rhombohedral Sr$_3$CaN$_2$Br$_2$ (R$\bar{3}$m) | hybrid DFT (HSE06) | theoretical electronic band gap 2.18 eV